DFT results

formula; space group; theory; remark; result
YMn2Si2; #139; DFT-r2SCAN; -; "elastic constant (C11) 215 GPa; elastic constant (C12) 104 GPa; elastic constant (C13) 72.8 GPa; elastic constant (C33) 223 GPa; elastic constant (C44) 106 GPa; elastic constant (C66) 120 GPa"
Na2UO4; Cmmm; DFT-r2SCAN; -; "elastic constant (C44) 35.8 GPa; elastic constant (C55) 16.7 GPa; elastic constant (C66) 24.6 GPa"
Sr2CaGa; P4/mmm; DFT-r2SCAN; -; "elastic constant (C11) 43.3 GPa; elastic constant (C12) 8.7 GPa; elastic constant (C13) 14.0 GPa; elastic constant (C33) 27.0 GPa; elastic constant (C44) 17.2 GPa; elastic constant (C66) 14.6 GPa"
Sc4GeTe2S; P2/m; DFT-r2SCAN; -; "elastic constant (C44) 62.1 GPa; elastic constant (C55) 60.9 GPa; elastic constant (C66) 52.4 GPa; elastic constant (C15) -16.0 GPa; elastic constant (C25) 16.6 GPa; elastic constant (C35) 0.5 GPa"
HfSbS; #12; DFT-r2SCAN; -; elastic constant (C46) 3.0 GPa
K3Mo2Br9; #176; r2SCAN+U+rVV10; elastically unstable; "elastic constant (C11) 26.6 GPa; elastic constant (C12) 14.9 GPa; elastic constant (C13) 7.4 GPa; elastic constant (C33) 24.1 GPa; elastic constant (C44) -2.1 GPa"
AcBr3; P63/m; r2SCAN+rVV10; -; "elastic constant (C11) 40.6 GPa; elastic constant (C12) 17.3 GPa; elastic constant (C13) 26.3 GPa; elastic constant (C33) 58.2 GPa; elastic constant (C44) 23.5 GPa"
MnPdCuAu; I-4m2; DFT-r2SCAN; -; "elastic constant (C11) 204 GPa; elastic constant (C12) 128 GPa; elastic constant (C13) 127 GPa; elastic constant (C33) 191 GPa; elastic constant (C44) 71.9 GPa; elastic constant (C66) 83.7 GPa"
Mg2CuAl3; #194; DFT-r2SCAN; -; "elastic constant (C11) 140 GPa; elastic constant (C12) 61.3 GPa; elastic constant (C13) 31.8 GPa; elastic constant (C33) 182 GPa; elastic constant (C44) 39.8 GPa"
ZrAs2O7; C2/c; DFT-r2SCAN; -; "elastic constant (C11) 162 GPa; elastic constant (C12) 40.4 GPa; elastic constant (C13) 66.9 GPa; elastic constant (C22) 108 GPa; elastic constant (C23) 61.9 GPa; elastic constant (C33) 161 GPa"
K2BeF4; #62; DFT-r2SCAN; -; "elastic constant (C11) 71.2 GPa; elastic constant (C12) 24.9 GPa; elastic constant (C13) 25.0 GPa; elastic constant (C22) 57.8 GPa; elastic constant (C23) 19.0 GPa; elastic constant (C33) 58.6 GPa"
MgCrAu6; #123; DFT-r2SCAN; -; "elastic constant (C11) 157 GPa; elastic constant (C12) 121 GPa; elastic constant (C13) 119 GPa; elastic constant (C33) 156 GPa; elastic constant (C44) 33.0 GPa; elastic constant (C66) 35.9 GPa"
LiGeTe2; P-1; r2SCAN+rVV10; -; "elastic constant (C24) 0.0 GPa; elastic constant (C25) -2.8 GPa; elastic constant (C26) -0.4 GPa; elastic constant (C34) -10.3 GPa; elastic constant (C35) 2.7 GPa; elastic constant (C36) -1.3 GPa"
BaPd4Ga4; I4/m; DFT-r2SCAN; -; "elastic constant (C11) 112 GPa; elastic constant (C12) 83.1 GPa; elastic constant (C13) 83.4 GPa; elastic constant (C33) 142 GPa; elastic constant (C44) 24.5 GPa; elastic constant (C66) 44.9 GPa"
C6H10Ag2I2N2S2; #2; r2SCAN+rVV10; -; "elastic constant (C11) 24.0 GPa; elastic constant (C12) 11.6 GPa; elastic constant (C13) 10.3 GPa; elastic constant (C22) 18.8 GPa; elastic constant (C23) 12.2 GPa; elastic constant (C33) 31.3 GPa"
Hf2Pd2Zn3; #12; DFT-r2SCAN; -; elastic constant (C46) -0.7 GPa
LuRhO3 perovskite; -; DFT-r2SCAN; -; "elastic constant (C11) 404 GPa; elastic constant (C12) 165 GPa; elastic constant (C13) 205 GPa; elastic constant (C22) 288 GPa; elastic constant (C23) 124 GPa; elastic constant (C33) 287 GPa"
Y4Ge7; #20; DFT-r2SCAN; -; "elastic constant (C11) 139 GPa; elastic constant (C12) 52.3 GPa; elastic constant (C13) 39.3 GPa; elastic constant (C22) 151 GPa; elastic constant (C23) 53.7 GPa; elastic constant (C33) 133 GPa"
Be(NH3)2F2; #14; r2SCAN+rVV10; -; elastic constant (C46) -4.7 GPa
Ca2Mg3Ir2; #12; DFT-r2SCAN; -; "elastic constant (C11) 90.9 GPa; elastic constant (C12) 38.5 GPa; elastic constant (C13) 40.0 GPa; elastic constant (C22) 106 GPa; elastic constant (C23) 60.7 GPa; elastic constant (C33) 101 GPa"
Mg3FeRh4; #47; DFT-r2SCAN; -; "elastic constant (C44) 60.8 GPa; elastic constant (C55) 87.9 GPa; elastic constant (C66) 87.6 GPa"
RhPt2Ge4; #12; DFT-r2SCAN; -; elastic constant (C46) 17.1 GPa
CaRuIrC2; #119; DFT-r2SCAN; -; "elastic constant (C11) 293 GPa; elastic constant (C12) 179 GPa; elastic constant (C13) 50.3 GPa; elastic constant (C33) 149 GPa; elastic constant (C44) 10.6 GPa; elastic constant (C66) 189 GPa"
CaMnN2; #62; DFT-r2SCAN; -; "elastic constant (C11) 146 GPa; elastic constant (C12) 44.5 GPa; elastic constant (C13) 70.0 GPa; elastic constant (C22) 207 GPa; elastic constant (C23) 49.9 GPa; elastic constant (C33) 165 GPa"